Simulation summary

Ca2InGaN2 in No. 99 by DFT-LDA → V/N 16 Å³ per atom
Ti2Ta3Si4 in P21/c, on the lattice of Hf2Ta3Si4 by DFT (PBEsol) → D(E) averaged from about 0.4 eV below to about 0.4 eV above E_F 0.464 states/eV per atom